r2SCAN predicts that the plutonium tantalum nitride PuTaN3 in Pnma, #62 has a Pu spin moment magnitude (with SOC) of 3.43 Bohr magnetons.
r2SCAN predicts that Ni5Ir2Zn intermetallic in Fmm2, #42 has an Ir spin moment magnitude (with SOC) of 0.46 Bohr magnetons and a net spin moment with SOC of 3.67 μB per formula unit.